Task: estimate the DFT (LDA) result for Ti3Mn3Cr2 (R-3m) (remark: doubtful: it includes the strain energy of another functional's geometry).
Answer: formation energy referenced to the Im-3m phases of Ti3Cr5 and Ti3Mn5 -66.08 meV/atom